a learned potential (on structures that it relaxed and DFT didn't) predicts that wurtzite-derived Mg2PN3 (ion: Mg, by: vacancy, directions: 1) has a Mg vacancy migration barrier along the lowest-energy path (machine-learning potential) of 0.85 eV.